Computed values

Crystal, System, Functional, Remark, Result
gaseous Ir(Me-amd)(C2H4)2, "name: (N,N'-dimethylacetamidinato)bis(ethylene)iridium", ωB97X-D3(BJ), -, "Hirshfeld atomic charge of Ir 0.20 e; Hirshfeld charge on the N,N'-dimethylacetamidinato ligand -0.04 e; Hirshfeld charge on each ethylene ligand -0.08 e"
gaseous IrCl⁻, "quartet, anion of: iridium monochloride", ωB97X-D3(BJ), a ground state's spin is unsure, Hirshfeld atomic charge of Ir -0.54 e; Hirshfeld atomic charge of Cl -0.46 e; Hirshfeld spin on Ir 2.81; Hirshfeld spin on Cl 0.20
gaseous IrH(chd)⁺, "doublet, cation of: (1,3-cyclohexadiene)hydridoiridium", ωB97X-D3(BJ), -, "Hirshfeld atomic charge of Ir 0.45 e; Hirshfeld charge of the monatomic H ligand on the Ir center -0.01 e; Hirshfeld charge on the 1,3-cyclohexadiene ligand 0.56 e; Hirshfeld spin on Ir 0.78; Hirshfeld spin population of the monatomic H ligand on the central Ir 0.10; Hirshfeld spin population on the 1,3-cyclohexadiene ligand 0.12"
gaseous Ir(OMe)2, name: dimethoxoiridium, ωB97X-D3(BJ), a ground state's spin is unsure, Hirshfeld atomic charge of Ir 0.10 e; q_Hirshfeld per OCH₃ ligand -0.05 e; Hirshfeld spin on Ir 0.75; net Hirshfeld spin per methoxy fragment 0.13
gaseous Ir(Me-amd)(CO)⁻, "doublet, rearranged, anion of: carbonyl(N,N'-dimethylacetamidinato)iridium", ωB97X-D3(BJ), -, Hirshfeld atomic charge of Ir -0.12 e; Hirshfeld spin on Ir 1.04
gaseous Ir(O2CH)2, name: bis(formato)iridium, ωB97X-D3(BJ), -, Hirshfeld atomic charge of Ir 0.29 e; Hirshfeld charge on each formato ligand -0.15 e; Hirshfeld spin on Ir 0.93; Hirshfeld spin population on each formato ligand 0.04
gaseous IrCp(CO)(CNMe), name: carbonyl(cyclopentadienyl)(methyl isocyanide)iridium, ωB97X-D3(BJ), -, Hirshfeld atomic charge of Ir 0.01 e; q_Hirshfeld(Cp) -0.02 e; charge on the carbonyl ligand from Hirshfeld population analysis -0.10 e; Hirshfeld charge on the methyl isocyanide ligand 0.11 e
gaseous Ir(allyl)(CO)3⁻, "doublet, rearranged, anion of: (allyl)tricarbonyliridium", ωB97X-D3(BJ), -, Hirshfeld atomic charge of Ir -0.10 e; Hirshfeld spin on Ir 0.12